DFT results

* dissociative electron capture by gaseous AlFI to give AlI + F⁻: PBE0-D3(BJ)//ωB97X-D3(BJ) (remark: not checked against measurements) thermodynamic energy threshold E_thr at 0 K 1.45 eV
* the gas-phase ion-pair formation e⁻ + GeMeI2 → GeI2⁻ + CH3⁺ + e⁻: CCSD(T)//ωB97X-D3(BJ) (remark: not checked against measurements) thermodynamic energy threshold E_thr at 0 K 9.33 eV
* the gas-phase dissociative ionization e⁻ + GaMe2(NHtBu) → GaMe2⁺ + NHtBu + 2 e⁻: r2SCAN-D4//ωB97X-D3(BJ) (remark: not checked against measurements) thermodynamic energy threshold E_thr at 0 K 9.48 eV
* the gas-phase dissociative electron attachment e⁻ + CuCl(OH) → Cu(OH) + Cl⁻: ωB97M-V//ωB97X-D3(BJ) (remark: not checked against measurements; the double hybrid and the other functionals disagree) thermodynamic energy threshold E_thr at 0 K -0.48 eV
* gas-phase ion-pair formation e⁻ + InH2(SMe) → InH2⁺ + SMe⁻ + e⁻: B2GP-PLYP-D3(BJ)//ωB97X-D3(BJ) (remark: not checked against measurements) thermodynamic energy threshold E_thr at 0 K 8.04 eV
* gas-phase dissociative ionization e⁻ + AcOMe → CH3CO + OCH3⁺ (rearranged) + 2 e⁻, parent molecule: methyl acetate: ωB97M-V//ωB97X-D3(BJ) thermodynamic energy threshold E_thr at 0 K 11.38 eV
* dissociative electron capture by gaseous BiOCl to give BiCl + O⁻: ωB97M-V//ωB97X-D3(BJ) (remark: not checked against measurements) thermodynamic energy threshold E_thr at 0 K 1.79 eV
* gas-phase dissociative electron attachment e⁻ + SiMe2(OtBu) → SiMe2 + OtBu⁻: ωB97M-V//ωB97X-D3(BJ) (remark: not checked against measurements) thermodynamic energy threshold E_thr at 0 K 1.89 eV
* gas-phase dissociative electron attachment e⁻ + GaH2Me → GaHMe⁻ + H: ωB97M-V//ωB97X-D3(BJ) (remark: not checked against measurements) thermodynamic energy threshold E_thr at 0 K 2.38 eV
* the gas-phase dissociative electron attachment e⁻ + BCl(NMe2)2 → B(NMe2)2⁻ + Cl: r2SCAN-D4//ωB97X-D3(BJ) (remark: not checked against measurements) thermodynamic energy threshold E_thr at 0 K 5.30 eV
* reaction HfHF(g) + e⁻ → HfH⁺(g) + F⁻(g) + e⁻: PBE0-D3(BJ)//ωB97X-D3(BJ) (remark: not checked against measurements) thermodynamic energy threshold E_thr at 0 K 10.27 eV
* dissociative electron capture by gaseous LaBr₂(NH₂) to give LaBr(NH₂) + Br⁻: PBE0-D3(BJ)//ωB97X-D3(BJ) (remark: not checked against measurements) thermodynamic energy threshold E_thr at 0 K 1.46 eV
* gas-phase dissociative electron attachment e⁻ + GeCp2 → GeCp + Cp⁻: r2SCAN-D4//ωB97X-D3(BJ) (remark: not checked against measurements) thermodynamic energy threshold E_thr at 0 K 0.94 eV
* SiF₂Cl⁻ + H dissociation channel of electron attachment to an isolated SiHF₂Cl molecule: CCSD(T)//ωB97X-D3(BJ) (remark: not checked against measurements) thermodynamic energy threshold E_thr at 0 K 1.54 eV
* gas-phase dissociative ionization e⁻ + Mg(NH2)(OiPr) → Mg(NH2) + OiPr⁺ (rearranged) + 2 e⁻: ωB97M-V//ωB97X-D3(BJ) (remark: not checked against measurements) thermodynamic energy threshold E_thr at 0 K 9.76 eV
* appearance of Br⁺ from gaseous C₂F₃Br under electron impact (co-products: C₂F₃ + 2 e⁻), parent molecule: bromotrifluoroethylene: B2GP-PLYP-D3(BJ)//ωB97X-D3(BJ) (remark: this method's mean absolute error is over its lab check's limit) thermodynamic energy threshold E_thr at 0 K 15.12 eV
* gas-phase dissociative ionization e⁻ + Si(tBu)F3 → SiF3⁺ + tBu + 2 e⁻: r2SCAN-D4//ωB97X-D3(BJ) (remark: not checked against measurements) thermodynamic energy threshold E_thr at 0 K 12.78 eV
* the gas-phase ion-pair formation e⁻ + TaCl4(OH) → TaCl4⁺ + OH⁻ + e⁻: r2SCAN-D4//ωB97X-D3(BJ) (remark: not checked against measurements) thermodynamic energy threshold E_thr at 0 K 9.82 eV
* the gas-phase dissociative electron attachment e⁻ + GaMe2(NEt2) → GaMe2⁻ + NEt2: PBE0-D3(BJ)//ωB97X-D3(BJ) (remark: not checked against measurements) thermodynamic energy threshold E_thr at 0 K 2.34 eV
* WOF₂⁻ + O dissociation channel of electron attachment to an isolated WO₂F₂ molecule: CCSD(T)//ωB97X-D3(BJ) (remark: not checked against measurements) thermodynamic energy threshold E_thr at 0 K 5.51 eV
* gas-phase dissociative ionization e⁻ + SiMe2Et → SiMeEt⁺ + CH3 + 2 e⁻: B2GP-PLYP-D3(BJ)//ωB97X-D3(BJ) (remark: not checked against measurements) thermodynamic energy threshold E_thr at 0 K 10.20 eV
* gas-phase dissociative electron attachment e⁻ + HfCl2(NMe2)2 → HfCl(NMe2)2 + Cl⁻: r2SCAN-D4//ωB97X-D3(BJ) (remark: not checked against measurements) thermodynamic energy threshold E_thr at 0 K 1.89 eV
* gas-phase dissociative ionization e⁻ + Sn(OH)(acac) → Sn(OH) + acac⁺ (rearranged) + 2 e⁻, acac: acetylacetonato: r2SCAN-D4//ωB97X-D3(BJ) (remark: not checked against measurements) thermodynamic energy threshold E_thr at 0 K 12.31 eV
* dissociative electron capture by gaseous C₂H₃ to give C₂H₂ + H⁻, parent molecule: vinyl radical: ωB97M-V//ωB97X-D3(BJ) (remark: not checked against measurements) thermodynamic energy threshold E_thr at 0 K 0.77 eV